First-principles data

hydroxylated m-HfO2(-111) with 2.3 terminal and 2.3 bridging OH groups per nm², band of the symmetric C-H stretch of CH3 bonded to C (one mode per cell) at the reacting site after the step O-H* + Ru(EtCp)(dmpd) → O-Ru(EtCp)* + Hdmpd (dmpd = 2,4-dimethylpentadienyl), 1.3 nm² cell / rev-vdW-DF2 (remark: such values missed their lab check in r2SCAN+rVV10; the product may have lower forms) / vibrational frequency in the harmonic approximation 2930 1/cm
Si_N substitutional defect near the Si3N4/GaN interface, polar-face model, 3.9 Å into the GaN from interface 1, the Ga face, (0001), of GaN against Si3N4 / TASK (remark: one site in one model; a metastable level in HSE06; includes a wider rearrangement of the stack; the same calculation in HSE06 missed its lab check) / thermodynamic charge-state transition energy (+2/+1) from the valence band top of GaN 2.18 eV / thermodynamic charge-state transition energy (+1/0) from the valence band top of GaN 1.80 eV
zinc-blende ZnS (space group F-43m), He migration by the interstitial mechanism, path: the lowest for long-range travel, charge 0 / r²SCAN (remark: not checked against measurements) / migration barrier at a hydrostatic volumetric strain of -1.5% 0.729 eV / migration barrier at a hydrostatic volumetric strain of +1.5% 0.692 eV / E_m at -2% biaxial (001) in-plane strain, most favourable orientation 0.722 eV / E_m at +2% biaxial (001) in-plane strain, most favourable orientation 0.683 eV / diffusion barrier for the most favourable orientation under uniaxial [110] loading, strain -1% 0.699 eV / diffusion barrier for the most favourable orientation under uniaxial [110] loading, strain +1% 0.689 eV
amorphous gallium zinc oxide with an atomic Ga:Zn ratio of 1:5, Zn atom (bonded to 4 O; 2.67 Å from the defect) at interstitial H (charge +1; as a hydroxyl; nearest metals Zn at 2.5 Å, Zn at 2.6 Å, Zn at 2.6 Å, Zn at 2.7 Å and Zn at 2.7 Å) / LAK on r2SCAN geometries (remark: such values missed their lab check; a learned potential made the glass; includes a lasting rearrangement of the glass) / QCC C_Q for Zn-67 26.4 MHz
carbon-depositing step CC(O)O* → CO2* + C* on the (111) face of platinum / harmonic transition-state theory on RPBE//rev-vdW-DF2 / log10 of the forward rate constant in s⁻¹ at 200 °C 12.0 / log10 of the forward rate constant in s⁻¹ at 300 °C 12.5 / log10 of the forward rate constant in s⁻¹ at 400 °C 12.8 / log10 of the reverse rate constant in s⁻¹ at 300 °C, per site at unit coverages 2.0
amorphous indium zinc oxide with an atomic In:Zn ratio of 1:3, Zn atom (bonded to 4 O; 2.36 Å from the defect) at interstitial H (charge +1; as a hydroxyl; nearest metals Zn at 2.4 Å, Zn at 2.5 Å, In at 2.6 Å, In at 2.9 Å and Zn at 2.9 Å) / r²SCAN (remark: such values missed their lab check; a learned potential made the glass; includes a lasting rearrangement of the glass) / QCC C_Q for Zn-67 25.7 MHz / quadrupole asymmetry parameter η 0.41
non-crystalline In–Ga–Zn oxide with [In]:[Ga]:[Zn] = 3:2:1, O atom (bonded to 2 In and 1 Ga at 1.90 to 2.20 Å), defect-free, quenched sample 7 / r²SCAN (remark: such values missed their lab check; a learned potential made the glass; the sign means little, as η is near 1) / ¹⁷O quadrupolar coupling constant C_Q 5.16 MHz / quadrupole asymmetry parameter η 0.92
orthorhombic MgZnO2 (Pmc2₁) doped with In at 3.12% of the Mg sites, i.e. 6.6×10²⁰ In per cm³, ordered alloy, periodic array of neutral dopants, at the undoped r2SCAN lattice, no spin-orbit coupling / LAK on r2SCAN geometries (remark: the same calculation in HSE06 missed its lab check) / theoretical energy gap change of the dopant-free host with an equal number of excess electrons in a homogeneous neutralizing background -0.004 eV / shift of the absorption edge to higher energy in the dopant-free host with the same number of extra electrons in jellium 0.742 eV / optical effective mass m*_opt of the dopant-free host with as many extra electrons and a uniform neutralizing background 0.440 m0 / bare plasma energy of the jellium-doped host at the same electron density 1.44 eV
disilicon dinitride oxide (space group Cmc21), Cr_Si defect, charge +1, spin 1/2, about C1 symmetry, nucleus: Si with 1 O at 1.61 Å and 3 N at 1.71 to 1.77 Å, 3.02 Å from the atom with the most spin / DD-PBE0 on HSE06 geometries / integrated spin magnetization in the atom's Voronoi volume 0.007 electrons
InGaZnO4 (space group P2/m), N on O's site next to N on O's site, Ga and Zn ordered in rows, charge +1, spin 1/2, on the O site with 2 Ga and 2 Zn at a mean 1.99 Å and the O site with 2 Ga and 2 Zn at a mean 1.99 Å, about C2h symmetry, nucleus: Zn with 4 O at 1.97 to 2.25 Å and 1 N at 2.29 Å, 2.29 Å from the atom with the most spin, mean of 4 alike / PBEsol on HSE06 geometries (remark: the isotropic part lacks core polarization) / isotropic hyperfine coupling constant of ⁶⁷Zn 24.7 MHz / ⁶⁷Zn anisotropic hyperfine constant b (A∥ = a + 2b) 2.80 MHz
(0001) surface of β-Si3N4 bearing 6.0 NH2 and 6.0 NH per square nanometer, band of the Mo-N stretch of N bonded to C and Mo (mixed with the C-N stretch of N bonded to C and Mo; bend of NH bonded to Mo and Si; one mode per cell) at the reacting site after the step N-H* + Mo(NtBu)2(NMe2)2 → N-Mo(NtBu)2(NMe2)* + HNMe2, 1.5 nm² cell / GGA-PBEsol (remark: such values missed their lab check in r2SCAN+rVV10; the product may have lower forms) / vibrational frequency in the harmonic approximation 1088 1/cm
dissociation of Si2H6* into SiH3SiH2* and H* on the Si-terminated C54 TiSi2(111) surface precovered with 5.9 I atoms/nm², 1.36 nm² cell / optB88-vdW//rev-vdW-DF2 (remark: not checked against measurements; the surface itself rearranges; the layer rearranges into a higher form than its reference, and a lower one may exist; the layer has a lower arrangement that the search missed) / reaction energy with each species adsorbed separately -0.06 eV
substitutional F at one S site next to a vacant S site in the same S plane of freestanding single-layer 2H-WS2 / r2SCAN+rVV10 + SOC (remark: such values missed their lab check) / trap level E_t − E_v (+1/0) 0.54 eV / trap depth E_c − E_t (+1/0) 1.17 eV / (+1/0) charge transition level relative to the vacuum level -5.18 eV / trap level E_t − E_v (0/-1) 1.52 eV / trap depth E_c − E_t (0/-1) 0.19 eV / (0/-1) charge transition level relative to the vacuum level -4.21 eV
gas-phase conversion of WBr5 to W(SiCl3)Br4 via silylation by SiHCl3 with release of HBr / ωB97X-D3(BJ) / change in entropy from reactants to products at 298 K and 1 bar -20.9 J/(mol K) / ΣZPE(products) − ΣZPE(reactants) -6.8 kJ/mol
otherwise H-terminated Si(110), band of the Si-H stretch of SiH3 bonded to Si (the higher in wavenumber of 2 such; one mode per cell) at the reacting site after the step SiH3CH3(g) → SiH3* + CH3* (at two bonded surface atoms (bare Si and bare Si)), 1.3 nm² cell / r2SCAN+rVV10 (remark: not checked against measurements; the product may have lower forms) / infrared band strength per cell for out-of-plane polarisation 1.2 km/mol
the reaction MoO2Br2* → MoO2Br* + Br* on Si-terminated tetragonal MoSi2(112) precovered with 4.0 N(CH3)2 per nm², 1.24 nm² cell / rev-vdW-DF2 (remark: this method missed its lab check on clean surfaces' barriers; the saddle has no imaginary mode on a rigid slab; the surface itself rearranges; any barrier to entering the layer is left out) / E_TS relative to the gas-phase reactant -2.27 eV